At the WC level, cadmium germanium nitride (CdGeN₂) [I-42d] (remark: without LO-TO splitting) shows a top zone-centre optical mode of 736 cm⁻¹.
According to r2SCAN, NiMoO3 [R-3] (remark: without LO-TO splitting) has a top zone-centre optical mode of 669 cm⁻¹.